DFT results

Crystal; Method; Remark; Result
Si(001) contacted by Zr2Si, with In segregated at the interface; r2SCAN meta-GGA; -; interface energy per unit area 0.70 J/m^2
P63/mmc AuSn(10-10) on Fd-3m ZnAl2O4(100); r2SCAN+rVV10; -; "d_min (film–substrate) 2.13 Å; interfacial dipole energy -1.11 eV"
1L-WS2/1L-SnSe; r2SCAN+rVV10 with HSE06 band edges; -; CBO (WS2 relative to SnSe) -0.548 eV
SiGe(110) contacted by IrGe; r2SCAN meta-GGA; -; interface energy per unit area 0.55 J/m^2
Pm-3m LuPd(100)/Pbca ZnAs(100) interface; r2SCAN+rVV10; this method failed a lab check: work of separation; ideal work of separation (W_sep) 2.40 J/m^2
P4/nmm LaOCl(001)/Im-3m Ta(110) interface; r2SCAN+rVV10; "an idealized interface; this method failed its lab check"; "frozen-ion A/C of the interface -2.6 m²/F; excess equivalent oxide thickness Δteq at fixed ionic positions -0.9 Å"
1L-BiOI/Ru(11-20) interface; r2SCAN+rVV10; -; "unrelaxed interfacial cleavage energy 1.021 J/m^2; interlayer spacing at the contact 2.432 Å; contact work function 4.440 eV; change in vacuum level upon adsorption of the 2D material -0.187 eV"
3C-SiC(001) contacted by MoRh3; r2SCAN meta-GGA; -; interface energy per unit area 1.36 J/m^2
P6/mmm NbAu2(10-10) on I41/amd TbPO4(100); r2SCAN+rVV10 with HSE06 band edges; "this method failed a lab check: a barrier's change between two metals on one substrate; 4f levels left out"; "n-type SBH 3.37 eV; p-type SBH 4.54 eV"
Cmcm ScGe2(010)/P42/mnm GeO2(100) Schottky contact; r2SCAN+rVV10 with HSE06 band edges; this method failed a lab check: a barrier's change between two metals on one substrate; "n-type SBH -0.18 eV; p-type SBH 3.93 eV"
Ti3Pt on InGaAs2(001); r2SCAN with HSE06 band edges; this method failed its lab check; "n-type SBH -0.13 eV; p-type SBH 0.64 eV"
Im-3m Ta(110)/Pm-3m LaAlO3(110) interface; r2SCAN+rVV10; this method failed a lab check: work of separation; ideal work of separation (W_sep) 2.22 J/m^2
junction between AlGaAs (Al content 6.25%) and AlGaAs (Al content 56.25%), pseudomorphic on GaAs(001); HSE06+SOC; -; "CBO (Al0.5625Ga0.4375As relative to Al0.0625Ga0.9375As) 0.293 eV; VBO (Al0.0625Ga0.9375As relative to Al0.5625Ga0.4375As) 0.290 eV; calculated bandgap of Al0.0625Ga0.9375As 1.373 eV; calculated bandgap of Al0.5625Ga0.4375As 1.956 eV"
AlGaN2(000-1) contacted by Hf5Si3; r2SCAN with HSE06 band edges; this method failed its lab check; "n-type SBH 1.54 eV; p-type SBH 2.64 eV"
amorphous Al0.7Ta0.3O1.54N0.17 on 4H-SiC; dielectric-dependent PBE0; a learned potential made the glass; calculated insulator bandgap Eg 6.075 eV
Ge(111) contacted by TiNi; r2SCAN meta-GGA; -; interface energy per unit area 0.04 J/m^2